{"formula": "hexagonal NiGaO3", "sg": "P63/mmc", "case": "+0.5% biaxial strain in the (11-20) plane", "xc": "DFT-HSE06", "highest spin magnetic moment among all atomic sites [Bohr magnetons]": 1.000, "E(ε) − E(0) [meV per atom]": -48.68, "mean in-plane stress (negative in compression) [GPa]": -6.017}
{"formula": "tetragonal Cd4Co", "sg": "I4/m", "xc": "DFT-PBEsol", "average volume per atom [Å^3/atom]": 18}
{"formula": "monoclinic LuSbI6", "sg": "C2", "xc": "r2SCAN+D3(BJ)", "lowest Γ-point phonon frequency excluding acoustic modes (imaginary reported as negative) [cm^-1]": 36.43}
{"formula": "cubic SrMgLa2", "sg": "Fm-3m", "xc": "BLYP", "enthalpy of formation [eV/atom]": 0.1}
{"formula": "monoclinic ZrPt3S3Se5", "sg": "Pm", "xc": "r2SCAN+D3(BJ)", "enthalpy of formation [eV/atom]": -0.7}
{"formula": "orthorhombic RuSi (ruthenium monosilicide)", "sg": "Cmcm", "case": "on the lattice of PtSi", "xc": "r2SCAN-L", "mean density of states in a window of roughly ±0.2 eV centred on E_F [states/eV per atom]": 0.945, "average Fermi velocity [10⁵ m/s]": 3.688}
{"formula": "vacancy-ordered double perovskite cesium hexabromotitanate", "xc": "MS-PBEl", "average volume per atom [Å^3/atom]": 40}
{"formula": "monoclinic Y6C3Se2S", "sg": "C2/m", "case": "+0.5% biaxial strain in the (001) plane", "xc": "DFT-r2SCAN", "lowest Γ-point phonon frequency excluding acoustic modes (imaginary reported as negative) [cm^-1]": 120.1}